Calculated properties

According to AM05, TiTa$_{5}$C$_{3}$N$_{3}$ (Imm2, orthorhombic) has a DOS within ~0.4 eV of E$_{F}$ of 0.441 states/eV per atom. According to PW91, Ni$_{5}$Pd$_{3}$Si$_{8}$ (Pm, monoclinic) (+3% (010) biaxial strain) has a DOS within ~0.4 eV of E$_{F}$ of 0.318 states/eV per atom. According to PBE, Ca3CrN3 (P63/m) (at 5 GPa) (remark: doubtful) has a DOS within ~0.4 eV of E$_{F}$ of 0.421 states/eV per atom and a near-E$_{F}$ spin polarization of 37.72 %. According to PBE, W$_{3}$Ta$_{2}$ZrC$_{6}$ (Cm, monoclinic) (uniaxial strain ∥ [010]: +1.6%) has a DOS within ~0.4 eV of E$_{F}$ of 0.376 states/eV per atom, a strain-induced change in total energy of 3.475 meV/atom and a stress along the uniaxial loading direction (positive for tension) of 6.539 GPa. At the PW91 level, Ni$_{7}$FeMn$_{6}$ (P4/mmm, tetragonal) ((001) plane strained biaxially by -4.5%, remaining dimensions unchanged) shows a DOS within ~0.4 eV of E$_{F}$ of 0.831 states/eV per atom, a near-E$_{F}$ spin polarization of -51.97 % and a maximum spin magnetic moment on a single atom of 3.514 μB. According to LDA, HfTi2WO8 (Imm2) has a DOS within ~0.4 eV of E$_{F}$ of 0.537 states/eV per atom, a near-E$_{F}$ spin polarization of 15.25 % and a maximum spin magnetic moment on a single atom of 0.327 μB. At the PBE level, RuTiO$_{4}$ (P$\bar{4}$2$_{1}$m, tetragonal) shows a DOS within ~0.4 eV of E$_{F}$ of 0.524 states/eV per atom, a VRH shear modulus G of 96.04 GPa, an aggregate Young's modulus Y (VRH) of 253.3 GPa, an elastic constant C$_{11}$ of 301.1 GPa, an elastic constant C$_{12}$ of 216.4 GPa and an elastic constant C$_{13}$ of 187.9 GPa. At the LDA level, OsSe2 (Pa-3) shows a DOS within ~0.4 eV of E$_{F}$ of 0.085 states/eV per atom. At the optB88-vdW level, AgInO (P$\bar{4}$2m, tetragonal) shows a DOS within ~0.4 eV of E$_{F}$ of 0.206 states/eV per atom. According to r2SCAN, Ir$_{5}$Pt$_{3}$Si$_{4}$ (P3m1, trigonal) (lattice parameters set to Pt$_{3}$Ni$_{5}$Si$_{4}$ values) has a DOS within ~0.4 eV of E$_{F}$ of 0.376 states/eV per atom. According to LDA, TiFeCu$_{2}$Se$_{4}$ (I$\bar{4}$2m, tetragonal) has a DOS within ~0.4 eV of E$_{F}$ of 0.627 states/eV per atom and a maximum spin magnetic moment on a single atom of 3.040 μB. At the PBE level, TaPO (C2/m, monoclinic) shows a DOS within ~0.4 eV of E$_{F}$ of 0.325 states/eV per atom. According to rVV10, GeBiGa$_{3}$Te$_{7}$ (P3m1, trigonal) has a DOS within ~0.4 eV of E$_{F}$ of 0.467 states/eV per atom. According to PBEsol, BaSrHfNbO6 (P4/nmm) has a DOS within ~0.4 eV of E$_{F}$ of 0.231 states/eV per atom. At the PBEsol level, Ti$_{6}$ZrN$_{7}$ (C2/m, monoclinic) (+1.6% (001) biaxial strain) shows a DOS within ~0.4 eV of E$_{F}$ of 0.411 states/eV per atom, a strain-induced change in total energy of 8.605 meV/atom and an avg. in-plane stress (+ = tension) of 8.694 GPa. At the r2SCAN level, NbTaHf$_{2}$C$_{4}$ (C2/m, monoclinic) (applied [010]–[100] shear of +3.38%) shows a DOS within ~0.4 eV of E$_{F}$ of 0.277 states/eV per atom, a strain-induced change in total energy of 9.322 meV/atom and a shearing stress (τ) of 7.542 GPa. According to PBEsol, Al$_{3}$Os$_{2}$C (Pmn2$_{1}$, orthorhombic) (at 8 gigapascals) has a DOS within ~0.4 eV of E$_{F}$ of 0.534 states/eV per atom. At the revPBE+D3(BJ) level, Ge$_{2}$Si$_{5}$C$_{5}$ (Cm, monoclinic) (at 8 gigapascals) (remark: doubtful: the cells may differ in a second way, such as a distortion that only some of them made, so their differences needn't come from the stated change) shows a DOS within ~0.4 eV of E$_{F}$ of 0.257 states/eV per atom. At the PBE level, hexagonal Ti3ReS8 (P-6m2, No. 187) (on the lattice of Mo3ReS8) (remark: doubtful) shows a DOS within ~0.4 eV of E$_{F}$ of 0.425 states/eV per atom. According to PBEsol, CoWP (Pnma) (+3.6% shear strain between [001] and [100]) (remark: doubtful: the average over energy may be far from the value at the Fermi level itself, and can even change the other way) has a DOS within ~0.4 eV of E$_{F}$ of 0.618 states/eV per atom. According to r2SCAN, Nb$_{2}$Hf$_{3}$S$_{10}$ (I4/mmm, tetragonal) has a DOS within ~0.4 eV of E$_{F}$ of 0.647 states/eV per atom. According to r2SCAN, W3C (Pnma) (-0.8% biaxial strain in the (010) plane) has a DOS within ~0.4 eV of E$_{F}$ of 0.393 states/eV per atom, a strain-induced change in total energy of 3.292 meV/atom and an avg. in-plane stress (+ = tension) of -4.976 GPa. At the r2SCAN+rVV10 level, ZnCdGeO3 (P4mm) shows a DOS within ~0.4 eV of E$_{F}$ of 0.118 states/eV per atom. At the PBEsol level, BiIn$_{7}$Au$_{4}$ (Amm2, orthorhombic) (+2.4% (100) biaxial strain) shows a DOS within ~0.4 eV of E$_{F}$ of 0.372 states/eV per atom.